Calculations on WCu2O4 in #2 with r2SCAN yield an electron DOS mass mde of 5.9 mₑ, an effective density of states in the conduction band at room temperature of 3.6e+20 cm^-3, a spacing of the two lowest CBs of 0.00 eV, a mh* of 9.4 mₑ, a hole DOS mass mdh of 8.8 mₑ and a NV (300 K) of 6.5e+20 cm^-3. Calculations on TlGeVBr6 in #149 with r2SCAN+U+rVV10 yield a θCW of 31 K. Calculations on MnRh14Cu in P4/mmm with r2SCAN yield an ωp of 5.02 eV, an RMS Fermi velocity of 3.20 ×10⁵ m/s, a ρ0λ product of 7.27 ×10⁻¹⁶ Ω m², a lowest plasma frequency ωp of 4.20 eV, a highest plasma frequency ωp in any direction of 5.39 eV and a resistivity scaling figure of merit ρλ for the best axis of 6.52 ×10⁻¹⁶ Ω m². Calculations on MoSnScO6 in #102 with r2SCAN+U shifted to the HSE06 gap yield an ordinary-ray index of refraction at a wavelength of 589 nm of 2.42 and a n (E ∥ c, λ = 589 nm) of 2.49. With r2SCAN+rVV10, we obtain for C16H28Mg3N2O24 in #2 an electric field gradient (EFG) Vzz at nitrogen nuclei of -9.01 ×10²¹ V/m², a nitrogen electric field gradient (EFG) asymmetry parameter of 0.32, an abs(CQ) for N of 4.45 MHz and a highest N NQR frequency of 3.69 MHz. With r2SCAN+rVV10, we obtain for Sn2SiS4 in #11 a hole mass 15° off the ab-plane normal of 0.46 mₑ, a hole effective mass at 15° from the a axis of 0.51 mₑ and a hole effective mass along [010] of 1.1 mₑ. Calculations on AgLaCaGe in #216 with r2SCAN yield a ratio of absorption cross-section to particle volume for a small sphere suspended in water at wavelengths of 400 to 700 nm of 15 μm²/μm³ and a ratio of absorption cross-section to particle volume for a small sphere suspended in water at wavelengths of 700 to 1350 nm of 6.6 μm²/μm³. With r2SCAN+rVV10, we obtain for Cs3SbO4 in #62 an electron DOS mass mde of 0.46 mₑ, an effective density of states in the conduction band at room temperature of 7.8e+18 cm^-3, a spacing of the two lowest CBs of 0.69 eV, a mh* of 5.4 mₑ, a hole DOS mass mdh of 5.6 mₑ and a NV (300 K) of 3.3e+20 cm^-3. Calculations on Cu3TiTe2S2 in Cmm2 with r2SCAN yield an average interband ε₂ between 800 and 2500 nm of 3.4. With r2SCAN, we obtain for Zr6As2S in #12 a real part of the relative permittivity at 633 nm of 2.9 and an absorptive part ε2 of the complex permittivity for 633 nm light of 20. Calculations on CaZnBi in C2/m with r2SCAN+rVV10 yield a ratio of absorption cross-section to particle volume for a small sphere suspended in water at wavelengths of 400 to 700 nm of 8.4 μm²/μm³ and a ratio of absorption cross-section to particle volume for a small sphere suspended in water at wavelengths of 700 to 1350 nm of 1.9 μm²/μm³. With r2SCAN, we obtain for Y10Ge3Bi3 in P-62m a DOS at the Fermi level (SOC included) of 0.67 per eV per atom.